We ran HSE06 on Ca3SbN in Pm-3m and found that its theoretical Eg^dir is 1.10 eV and its theoretical band gap including spin-orbit coupling is 0.97 eV.
When orthorhombic In3Sr7O2 in Cmmm is calculated with r²SCAN, the theoretical Eg is 0.00 eV.
We ran the study of doping limits (r²SCAN+rVV10, against HSE06's band edges) on triclinic Ga24InAg5Se40 in P1 and found that its VBM-referenced Fermi energy at the hole-doping limit is 0.55 eV, its E_CBM − E_pin for n-type doping is 0.56 eV and its lower of the two doping limits, each measured into the gap from its band edge is 0.55 eV.
We ran r²SCAN+D4 on rhombohedral NbTe2 in R-3c and found that its volumetric mass density is 6.66 g/cm^3, its decomposition energy (negative if stable) is 29 meV atom⁻¹ and its DOS at the Fermi level is 0.25 per eV per atom. Measurements on NbTe2 (C2/m) find a density of 7.62 g/cm³.